{"formula": "rutile VO2", "sg": "P42/mnm", "measured": "VO2 (low-temperature phase, P21/c): highest zone-centre phonon 710 cm⁻¹ (infrared-active, E perpendicular to a_m, infrared spectroscopy)", "xc": "SevenNet-l3i5 (machine-learned potential)", "remark": "doubtful: it relaxed to a cell whose proportions differ from the given one's by over 8%; without LO-TO splitting", "ω_max(Γ) [cm-1]": 707}
{"formula": "monoclinic IrNi₇Ta₄", "sg": "C2/m, #12", "xc": "DFT-r2SCAN", "ρ_calc [g/cm3]": 13.95, "average nearest-neighbor distance [Å]": 2.592, "unit-cell parameter a [Å]": 7.436, "lattice parameter b [Å]": 7.374, "lattice constant c [Å]": 6.056, "β (conventional cell) [degrees]": 107.9}
{"formula": "ScHfC2", "sg": "P63/mmc", "xc": "DFT (LDA)", "electronic DOS in a window of about ±0.2 eV centered on the Fermi energy [states/eV per atom]": 0.474}
{"formula": "In3ScO6", "sg": "R-3", "xc": "DFT-PBEsol", "formation energy per atom [eV/atom]": -2.09}
{"formula": "rhombohedral SnNiF₆", "sg": "R3̄, #148", "case": "under uniaxial strain of -3% in the [0001] direction, other dimensions fixed", "xc": "DFT (LDA)", "magnetic moment [μ_B/atom]": 0.25}
{"formula": "orthorhombic Pd₃Ba₂", "sg": "Immm, #71", "case": "lattice parameters set to Sr₂Pd₃ values", "xc": "DFT-r2SCAN", "remark": "without LO-TO splitting", "ω_max(Γ) [cm-1]": 185}
{"formula": "B3 MgSe", "case": "-0.8% biaxial strain parallel to (001)", "measured": "unstrained MgSe (zincblende, F-43m): band gap 4.0 eV", "xc": "GLLB-SC", "calculated electronic band gap [eV]": 5.02}
{"formula": "tetragonal Cd₃AuBa", "sg": "I4mm, #107", "xc": "DFT-PBEsol", "formation energy per atom [eV/atom]": -0.38}
{"formula": "tetragonal PdPtFeV", "sg": "I4̄m2, #119", "xc": "LDA (VWN)", "remark": "doubtful", "magnetic moment [μ_B/atom]": 0.38}
{"formula": "orthorhombic AlCuTi₂", "sg": "Pmmm, #47", "xc": "DFT-r2SCAN", "average volume per atom [Å3/atom]": 15.0}
{"formula": "tetragonal AlRu₃Ti₂", "sg": "P4/mmm, #123", "xc": "DFT-PBEsol", "formation energy per atom [eV/atom]": -0.76}
{"formula": "tetragonal V₂ScYO₈", "sg": "I4̄, #82", "xc": "DFT-r2SCAN", "unit-cell parameter a [Å]": 4.941, "lattice constant c [Å]": 10.91, "ρ_calc [g/cm3]": 4.533, "average nearest-neighbor distance [Å]": 1.816, "distance from scandium to the closest atom in its first coordination shell [Å]": 2.231, "longest Sc bond length in the first coordination shell [Å]": 2.287}
{"formula": "tetragonal AlMn₂Ge", "sg": "I4mm, #107", "xc": "DFT-PBEsol", "incompressibility [GPa]": 168}
{"formula": "SnGe4C", "sg": "P3m1", "xc": "PET-MAD-S 1.6 (machine-learned potential)", "remark": "without LO-TO splitting", "ω_max(Γ) [cm-1]": 623}
{"formula": "orthorhombic GaRhS", "sg": "Pmn2₁, #31", "case": "under uniaxial strain of +2% in the [010] direction", "xc": "DFT-HSE06", "calculated smallest valence-to-conduction band gap at the same k-point [eV]": 1.031, "strain energy E_s [meV atom⁻¹]": 3.844, "uniaxial stress σ (positive in tension) [GPa]": 3.875}
{"formula": "tetragonal CdMgGe₂P₄", "sg": "I4̄, #82", "xc": "DFT-HSE06", "calculated electronic band gap [eV]": 2.18}
{"formula": "orthorhombic MgAgEu₂", "sg": "Amm2, #38", "xc": "DFT-r2SCAN", "remark": "doubtful: it relaxed to a cell whose proportions differ from the given one's by over 8%", "incompressibility [GPa]": 24}
{"formula": "trigonal RhAgRb₂H₆", "sg": "P3̄m1, #164", "case": "-1.5% biaxial strain parallel to (0001)", "xc": "mBEEF", "strain energy E_s [meV atom⁻¹]": 1.539, "half-trace of the in-plane stress tensor (compression negative) [GPa]": -0.794}
{"formula": "tetragonal Sn₂Cu₅Au", "sg": "I4/mmm, #139", "xc": "DFT-HSE06", "calculated electronic band gap [eV]": 0.00}
{"formula": "orthorhombic Zr₄Sn₃HfP₂", "sg": "Fmmm, #69", "xc": "HISS", "remark": "without LO-TO splitting", "ω_max(Γ) [cm-1]": 517}
{"formula": "ZrMn4Cu", "sg": "F-43m", "xc": "AM05", "remark": "doubtful: it includes the strain energy of another functional's geometry", "formation energy per atom [eV/atom]": 0.01}
{"formula": "trigonal AlIn₅As₃Sb₃", "sg": "P3m1, #156", "xc": "DFT-PBEsol", "average volume per atom [Å3/atom]": 30.4}
{"formula": "trigonal B₃PAsSb", "sg": "P3m1, #156", "case": "under 4 GPa pressure", "xc": "evGW@r2SCAN", "calculated electronic band gap [eV]": 1.12}
{"formula": "Nb3Ni2", "sg": "I4/mmm", "case": "on the lattice of Nb3Pd2", "xc": "PET-OMat-S (machine-learned potential)", "remark": "without LO-TO splitting", "ω_max(Γ) [cm-1]": 165}
{"formula": "BaScMg2In2", "sg": "P-3m1", "xc": "optB86b-vdW", "electronic DOS in a window of about ±0.2 eV centered on the Fermi energy [states/eV per atom]": 0.673}
{"formula": "hexagonal In₃RhSc₃Si₂", "sg": "P6̄2m, #189", "xc": "DFT-PBEsol", "electron-phonon resistivity at 300 K [μΩ·cm]": 31.9}
{"formula": "orthorhombic V₂Nb₂Ta", "sg": "Cmcm, #63", "xc": "DFT-r2SCAN", "electronic DOS in a window of about ±0.4 eV centered on the Fermi energy [states/eV per atom]": 1.496, "maximum zone-centre vibrational frequency of the computational cell [cm-1]": 238.7, "formation energy referenced to the I4/mmm phases of Ta₃V₂ and Nb₃V₂ [meV atom⁻¹]": 6.742}
{"formula": "corundum-type V₂O₃", "sg": "R3̄c, #167", "case": "under uniaxial strain of +2.4% in the [0001] direction", "xc": "DFT-PBEsol", "remark": "doubtful; without LO-TO splitting", "ω_max(Γ) [cm-1]": 616}
{"formula": "rhombohedral Ti₂Si₅C₇", "sg": "R3m, #160", "xc": "PET-OMat-S+D3(BJ) (machine-learned potential)", "formation energy per atom [eV/atom]": -0.17}
{"formula": "orthorhombic ZnRu₂Y₂", "sg": "Immm, #71", "case": "shear strain of +3.6% between the [010] and [100] directions", "xc": "HSEsol", "remark": "without LO-TO splitting", "ω_max(Γ) [cm-1]": 215}
{"formula": "orthorhombic AgPS", "sg": "Pnma, #62", "case": "-2.4% biaxial strain parallel to (001)", "xc": "DFT-HSE06", "calculated smallest valence-to-conduction band gap at the same k-point [eV]": 1.134, "strain energy E_s [meV atom⁻¹]": 6.453, "half-trace of the in-plane stress tensor (compression negative) [GPa]": -2.105}
{"formula": "hexagonal Cu₃O", "sg": "P6₃22, #182", "xc": "DFT-r2SCAN", "remark": "without LO-TO splitting", "ω_max(Γ) [cm-1]": 371}